[PBEsol] KNaZn2P2 (P-3m1): reciprocal of the direction-averaged inverse hole effective mass = 0.198 m0, isotropic shear modulus μ (Hill approximation) = 29.88 GPa, Hill-averaged Young's modulus = 72.82 GPa, elastic stiffness c11 = 138.6 GPa, elastic stiffness c12 = 41.26 GPa
[PET-MAD-S 1.6 (machine-learned potential)] LaY3PSbBi2 (Pm, no. 6): ΔHf = -1.4 eV per atom